Computed values

Formula & Symmetry & Case & Method & Remark & Formation energy (E$_F$ = E$_g$/2) [eV] & Lowest-formation-energy charge state at midgap [e] \\
\hline
wurtzite CdS & P6$_3$mc, no. 186 & palladium interstitial (Pd$_\text{i}$), each chemical potential set to the energy per atom of the pure element & rev-vdW-DF2 with HSE06 band edges & a lower state may be missing; not checked against measurements & 1.31 & 0.00 \\
rhombohedral perovskite LaAlO$_3$ & - & cobalt interstitial (Co$_\text{i}$), each chemical potential set to the energy per atom of the pure element & rev-vdW-DF2 with HSE06 band edges & a lower state may be missing; not checked against measurements & 4.25 & 1 \\
gallium aluminum phosphide (GaAl$_3$P$_4$) & P-43m, no. 215 & rhodium at the aluminum position (Rh$_\text{Al}$), ordered alloy, elemental reference states for all atomic chemical potentials & r2SCAN with HSE06 band edges & not checked against measurements & 2.46 & 0.00 \\
luzonite Ga$_3$AlAs$_4$ & - & nitrogen interstitial (N$_\text{i}$), ordered alloy, elemental reference states for all atomic chemical potentials & rev-vdW-DF2 with HSE06 band edges & a lower state may be missing; not checked against measurements & 2.11 & -1 \\